First-principles data

hexagonal Au₃CaZn₃ in P6₃/m, (112̄0) surface plane, 8.3 Å slab by LDA (remark: doubtful: it includes the strain energy of another functional's geometry) -> surface energy 1.43 J/m²